First-principles data

compound, space group, theory, "dimensionless figure of merit at 900 K, optimised over electron concentration, with the phonon thermal conductivity scaled from 300 K"
cesium metaphosphate, P2₁/c, "derived from AMSET without the carriers' screening of phonons (r²SCAN's bands fitted to HSE06's, with spin-orbit coupling), and from the phonons' Boltzmann equation (r²SCAN+rVV10)", 0.191